Computed values

Ca2Mg2As2Se (#166) was studied in HSE06, where its calculated direct band gap equals 2.91 eV and its calculated electronic band gap E_g with SOC included equals 2.06 eV. Within r2SCAN, NdCo2Al (R-3m) (remark: 4f moments left out) is found to have a largest atomic magnetic moment of 1.63 μB, a spontaneous magnetization of 0.00 T, an unsigned degree of spin polarisation at E_F of 0.00 % and an energy by which FM order is favored over the best competing order of -25 meV per magnetic atom.